Computed values

Calculations on PtSiP in P21 with r2SCAN shifted to the HSE06 gap yield a calculated onset above band gap of 0.54 eV, an onset of direct absorption at 10 per μm of 1.47 eV, a direct absorption at 589 nm of 26 per μm and an efficiency of an ideal solar cell 0.5 μm thick by direct absorption of 10.2 %.

With r2SCAN+U shifted to the HSE06 gap, we obtain for K3Ca2MoO6 in C2/m a calculated onset above band gap of 0.01 eV, an onset of direct absorption at 10 per μm of 4.03 eV, a direct absorption at 589 nm of 3.6 per μm and an efficiency of an ideal solar cell 0.5 μm thick by direct absorption of 7.7 %.

With r2SCAN shifted to the HSE06 gap, we obtain for NpCu$_{2}$Ba$_{2}$S$_{5}$ in No. 12 a calculated onset above band gap of 0.34 eV, an onset of direct absorption at 10 per μm of 2.08 eV, a direct absorption at 589 nm of 10 per μm and an efficiency of an ideal solar cell 0.5 μm thick by direct absorption of 19.2 %.

With r2SCAN+U shifted to the HSE06 gap, we obtain for FeCoLa$_{2}$Sr$_{2}$O$_{8}$ in No. 6 a calculated onset above band gap of 0.00 eV, an onset of direct absorption at 10 per μm of 1.83 eV, a direct absorption at 589 nm of 13 per μm and an efficiency of an ideal solar cell 0.5 μm thick by direct absorption of 28.3 %.

Calculations on PdCo$_{2}$RbBr$_{8}$ in No. 2 with r2SCAN+U+rVV10 shifted to the HSE06 gap yield a calculated onset above band gap of 0.16 eV, an onset of direct absorption at 10 per μm of 1.71 eV, a direct absorption at 589 nm of 17 per μm and an efficiency of an ideal solar cell 0.5 μm thick by direct absorption of 26.9 %.

With r2SCAN shifted to the HSE06 gap, we obtain for Dy$_{3}$NdS$_{6}$ in No. 11 (remark: 4f levels left out) a calculated onset above band gap of 0.64 eV, an onset of direct absorption at 10 per μm of 3.76 eV, a direct absorption at 589 nm of 0.043 per μm and an efficiency of an ideal solar cell 0.5 μm thick by direct absorption of 10.3 %.

Calculations on Ba4YU3O12 in C2/m with r2SCAN+U shifted to the HSE06 gap yield a calculated onset above band gap of 0.04 eV, an onset of direct absorption at 10 per μm of 2.26 eV, a direct absorption at 589 nm of 0.00 per μm and an efficiency of an ideal solar cell 0.5 μm thick by direct absorption of 18.9 %.

Calculations on Li2AgPuCl8 in P-1 with r2SCAN+rVV10 shifted to the HSE06 gap yield a calculated onset above band gap of 0.09 eV, an onset of direct absorption at 10 per μm of 1.58 eV, a direct absorption at 589 nm of 2.9 per μm and an efficiency of an ideal solar cell 0.5 μm thick by direct absorption of 26.5 %.

With r2SCAN+rVV10 shifted to the HSE06 gap, we obtain for RbMgSbS3 in P21/m a calculated onset above band gap of 0.26 eV, an onset of direct absorption at 10 per μm of 3.15 eV, a direct absorption at 589 nm of 0.00 per μm and an efficiency of an ideal solar cell 0.5 μm thick by direct absorption of 8.6 %.

With r2SCAN+U shifted to the HSE06 gap, we obtain for CrVP$_{2}$O$_{8}$ in No. 1 a calculated onset above band gap of 0.05 eV, an onset of direct absorption at 10 per μm of 3.89 eV, a direct absorption at 589 nm of 0.00 per μm and an efficiency of an ideal solar cell 0.5 μm thick by direct absorption of 10.9 %.

With r2SCAN shifted to the HSE06 gap, we obtain for La$_{2}$OS$_{2}$ in No. 72 a calculated onset above band gap of 1.04 eV, an onset of direct absorption at 10 per μm of 4.10 eV, a direct absorption at 589 nm of 0.00 per μm and an efficiency of an ideal solar cell 0.5 μm thick by direct absorption of 4.9 %.

Calculations on PuMnAgO$_{6}$ in No. 163 with r2SCAN shifted to the HSE06 gap yield a calculated onset above band gap of 0.02 eV, an onset of direct absorption at 10 per μm of 1.58 eV, a direct absorption at 589 nm of 21 per μm and an efficiency of an ideal solar cell 0.5 μm thick by direct absorption of 32.0 %.

With r2SCAN+U shifted to the HSE06 gap, we obtain for Mn$_{2}$ZnGeO$_{6}$ in No. 146 a calculated onset above band gap of 0.11 eV, an onset of direct absorption at 10 per μm of 2.09 eV, a direct absorption at 589 nm of 12 per μm and an efficiency of an ideal solar cell 0.5 μm thick by direct absorption of 20.8 %.

With r2SCAN+U shifted to the HSE06 gap, we obtain for BaMn2Fe4O11 in Cc a calculated onset above band gap of 0.30 eV, an onset of direct absorption at 10 per μm of 3.32 eV, a direct absorption at 589 nm of 0.00 per μm and an efficiency of an ideal solar cell 0.5 μm thick by direct absorption of 7.7 %.

With r2SCAN shifted to the HSE06 gap+SOC, we obtain for BiSbS$_{3}$ in No. 62 a calculated onset above band gap of 0.14 eV, an onset of direct absorption at 10 per μm of 1.97 eV, a direct absorption at 589 nm of 14 per μm and an efficiency of an ideal solar cell 0.5 μm thick by direct absorption of 28.3 %.

Calculations on MnTlRbSe$_{2}$ in No. 12 with r2SCAN+rVV10 shifted to the HSE06 gap yield a calculated onset above band gap of 0.39 eV, an onset of direct absorption at 10 per μm of 3.38 eV, a direct absorption at 589 nm of 0.00 per μm and an efficiency of an ideal solar cell 0.5 μm thick by direct absorption of 9.0 %.

Calculations on CoMgO$_{3}$ in No. 62 with r2SCAN+U shifted to the HSE06 gap yield a calculated onset above band gap of 0.39 eV, an onset of direct absorption at 10 per μm of 1.87 eV, a direct absorption at 589 nm of 26 per μm and an efficiency of an ideal solar cell 0.5 μm thick by direct absorption of 21.4 %.

Calculations on niobium tetrabromide (NbBr$_{4}$) in No. 12 with r2SCAN+rVV10 shifted to the HSE06 gap yield a calculated onset above band gap of 0.56 eV, an onset of direct absorption at 10 per μm of 2.76 eV, a direct absorption at 589 nm of 0.54 per μm and an efficiency of an ideal solar cell 0.5 μm thick by direct absorption of 15.2 %.

Calculations on SnZnSrSe$_{4}$ in No. 40 with r2SCAN+rVV10 shifted to the HSE06 gap yield a calculated onset above band gap of 0.05 eV, an onset of direct absorption at 10 per μm of 3.09 eV, a direct absorption at 589 nm of 0.00 per μm and an efficiency of an ideal solar cell 0.5 μm thick by direct absorption of 8.0 %.

Calculations on SnIn$_{2}$I$_{2}$Br$_{2}$ in No. 12 with r2SCAN+rVV10 shifted to the HSE06 gap yield a calculated onset above band gap of 0.07 eV, an onset of direct absorption at 10 per μm of 2.75 eV, a direct absorption at 589 nm of 3.9 per μm and an efficiency of an ideal solar cell 0.5 μm thick by direct absorption of 26.1 %.

With r2SCAN+U shifted to the HSE06 gap, we obtain for WInMg$_{2}$O$_{6}$ in No. 1 a calculated onset above band gap of 0.36 eV, an onset of direct absorption at 10 per μm of 4.12 eV, a direct absorption at 589 nm of 4.8 per μm and an efficiency of an ideal solar cell 0.5 μm thick by direct absorption of 16.9 %.

With r2SCAN shifted to the HSE06 gap, we obtain for Mn2AlCr3S8 in R-3m a calculated onset above band gap of 0.21 eV, an onset of direct absorption at 10 per μm of 3.00 eV, a direct absorption at 589 nm of 0.00 per μm and an efficiency of an ideal solar cell 0.5 μm thick by direct absorption of 10.9 %.

Calculations on BaNbF6 in C2/m with r2SCAN shifted to the HSE06 gap yield a calculated onset above band gap of 3.68 eV, an onset of direct absorption at 10 per μm of 7.88 eV, a direct absorption at 589 nm of 0.00 per μm and an efficiency of an ideal solar cell 0.5 μm thick by direct absorption of 1.4 %.

With r2SCAN+rVV10 shifted to the HSE06 gap, we obtain for Ra2NpS6 in P42/nmc a calculated onset above band gap of 0.15 eV, an onset of direct absorption at 10 per μm of 2.30 eV, a direct absorption at 589 nm of 0.00 per μm and an efficiency of an ideal solar cell 0.5 μm thick by direct absorption of 16.7 %.

With r2SCAN shifted to the HSE06 gap, we obtain for CdPbK$_{2}$O$_{4}$ in No. 10 a calculated onset above band gap of 0.87 eV, an onset of direct absorption at 10 per μm of 3.49 eV, a direct absorption at 589 nm of 0.00 per μm and an efficiency of an ideal solar cell 0.5 μm thick by direct absorption of 6.2 %.

Calculations on LiPdPaTe3 in P21/m with r2SCAN+rVV10 shifted to the HSE06 gap yield a calculated onset above band gap of 0.38 eV, an onset of direct absorption at 10 per μm of 1.29 eV, a direct absorption at 589 nm of 42 per μm and an efficiency of an ideal solar cell 0.5 μm thick by direct absorption of 14.0 %.

Calculations on PaCs$_{2}$Se$_{3}$ in No. 63 with r2SCAN+rVV10 shifted to the HSE06 gap yield a calculated onset above band gap of 0.00 eV, an onset of direct absorption at 10 per μm of 4.04 eV, a direct absorption at 589 nm of 1.1 per μm and an efficiency of an ideal solar cell 0.5 μm thick by direct absorption of 15.0 %.

With r2SCAN+U shifted to the HSE06 gap, we obtain for KMo$_{2}$P$_{4}$O$_{14}$ in No. 2 a calculated onset above band gap of 0.50 eV, an onset of direct absorption at 10 per μm of 3.62 eV, a direct absorption at 589 nm of 0.00 per μm and an efficiency of an ideal solar cell 0.5 μm thick by direct absorption of 10.5 %.

Calculations on Cr$_{2}$BiNa$_{3}$S$_{6}$ in No. 12 with r2SCAN shifted to the HSE06 gap yield a calculated onset above band gap of 0.22 eV, an onset of direct absorption at 10 per μm of 3.08 eV, a direct absorption at 589 nm of 2.2 per μm and an efficiency of an ideal solar cell 0.5 μm thick by direct absorption of 17.6 %.

With r2SCAN+U shifted to the HSE06 gap, we obtain for VNiO$_{3}$ in No. 2 a calculated onset above band gap of 0.09 eV, an onset of direct absorption at 10 per μm of 4.08 eV, a direct absorption at 589 nm of 0.00 per μm and an efficiency of an ideal solar cell 0.5 μm thick by direct absorption of 7.2 %.

With r2SCAN+U shifted to the HSE06 gap, we obtain for MnSnO$_{5}$P in No. 2 a calculated onset above band gap of 0.35 eV, an onset of direct absorption at 10 per μm of 3.52 eV, a direct absorption at 589 nm of 0.00 per μm and an efficiency of an ideal solar cell 0.5 μm thick by direct absorption of 9.7 %.

Calculations on CuLaS$_{2}$ in No. 62 with r2SCAN shifted to the HSE06 gap yield a calculated onset above band gap of 0.16 eV, an onset of direct absorption at 10 per μm of 2.99 eV, a direct absorption at 589 nm of 0.00 per μm and an efficiency of an ideal solar cell 0.5 μm thick by direct absorption of 7.1 %.